cubic Co₄IrNb [F-43m, cubic], neutral V_Co center, 24-atom cell, from the pure elements; r²SCAN; formation enthalpy: 1.34 eV
Hf2Zn3In [Fmmm], neutral Zn vacancy (next to 6 Hf, 3 In and 2 Zn), 36-atom cell, from the pure elements; vdW-DF3-opt2 (remark: doubtful: it includes the strain energy of another functional's geometry); formation enthalpy: 1.86 eV
trigonal Ga₃In₃As₂Sb₄ [P3m1, trigonal], neutral Inᵢ center, 36-atom cell, from the pure elements; LDA (remark: doubtful: it includes the strain energy of another functional's geometry); formation enthalpy: 1.12 eV
monoclinic In₃P₂As [Pm, monoclinic], neutral Inᵢ center, 24-atom cell, from the pure elements; WC (remark: doubtful: it includes the strain energy of another functional's geometry); formation enthalpy: 3.09 eV